Calculated properties

When an isolated sheet of orthorhombic Pb5SnSe6 in No. 38 (2-layer) is calculated with r²SCAN+rVV10, the mean nearest-neighbour (NN) spacing is 2.785 Å, the thickness t measured between outermost atomic centres is 8.899 Å and the average spacing between adjacent layers is 5.989 Å.

We ran PBEsol on tetragonal USbS(100) surface in No. 129 (10.0 Å thick) and found that its mean nearest-neighbour (NN) spacing is 2.753 Å, its slab thickness between the outermost nuclei is 8.695 Å and its shortest interatomic distance d_min is 2.575 Å.

When monoclinic Ti6CoCu5(001) surface in No. 12 (18.9 Å thick) is calculated with PBEsol, the mean nearest-neighbour (NN) spacing is 2.503 Å, the slab thickness between the outermost nuclei is 16.80 Å and the shortest interatomic distance d_min is 2.313 Å.

We ran HSE06 on the (100) surface of BaCrO4 in I41/amd (11.7 Å film) and found that its mean nearest-neighbour (NN) spacing is 1.809 Å, its slab thickness between the outermost nuclei is 10.41 Å and its shortest interatomic distance d_min is 1.602 Å.

When orthorhombic Ir6Zn5Ge(010) surface in No. 65 (19.1 Å thick) is calculated with r2SCAN, the mean nearest-neighbour (NN) spacing is 2.562 Å, the slab thickness between the outermost nuclei is 17.43 Å and the shortest interatomic distance d_min is 2.494 Å.

We ran PBEsol on rhombohedral Mn2Fe4Ni(10-11) surface in No. 166 (10.5 Å thick) (remark: doubtful) and found that its mean nearest-neighbour (NN) spacing is 2.387 Å, its slab thickness between the outermost nuclei is 10.22 Å and its shortest interatomic distance d_min is 2.345 Å.

We ran HSE06 on the (110) facet of stetindite (CeSiO4) (4.9 Å thick) and found that its mean nearest-neighbour (NN) spacing is 1.735 Å, its slab thickness between the outermost nuclei is 4.298 Å and its shortest interatomic distance d_min is 1.635 Å.

We ran r2SCAN on the (100) surface of Ir2Rh in I4/mmm (5.4 Å film) and found that its mean nearest-neighbour (NN) spacing is 2.555 Å, its slab thickness between the outermost nuclei is 3.737 Å and its shortest interatomic distance d_min is 2.542 Å.